r²SCAN+U run on Sr2FeRhO6 in R-3 finished: computed total gap width in the non-metallic spin channel = 2.32 eV
r²SCAN+U run on monoclinic VP2O7 in P21, No. 4 (remark: without LO-TO splitting) finished: highest-frequency Γ mode without LO–TO splitting = 1257 cm^-1
r²SCAN and r²SCAN+rVV10 run on tetragonal CdAs2 in I4122, No. 98 (remark: signs depend on the cell's orientation) finished: purely electronic Pockels coefficient r41 = 0.00 pm/V
DFT (r2SCAN) run on orthorhombic Cd3ZnO4 in Pmn21, No. 31, at T = 300 K finished: lattice contribution to the thermal conductivity = 6.8 W/m·K, lattice thermal conductivity κ_pure of isotopically pure material = 7.0 W/m·K, phonon thermal conductivity for a grain size of 100 nm = 4.7 W/m·K, phononic thermal diffusivity = 2.9 mm²/s, ρc_v = 2.32 MJ/(m³ K), anharmonic phonon linewidth as a percentage of phonon frequency (weighted by heat capacity) = 1.3